r2SCAN run on HfTa3Al2C2 (P3m1), at the lattice parameters of HfZr3Al2C2 finished: calculated bandgap = 0.00 eV